DFT results

PBEsol run on rhombohedral perovskite NbKO3 finished: D_calc = 4.663 g/cm3, average nearest-neighbor distance = 2.072 Å, unit-cell parameter a = 5.655 Å, unit-cell edge length c = 6.944 Å, mean K-site bond distance (CN = 6) = 2.791 Å [experiment: NbKO3 (Amm2): density 4.59 g/cm³ (298 K)]